Simulation summary

* SnZnO2 (P4/nmm, No. 129): PBE+D3(BJ) orientationally averaged effective hole mass (harmonic average) 0.649 m_e
* YScSi2O7 (C2, No. 5), +1.2% biaxial strain in the (001) plane: GGA-PBEsol (remark: without LO-TO splitting) highest-frequency Γ mode without LO–TO splitting 1026 1/cm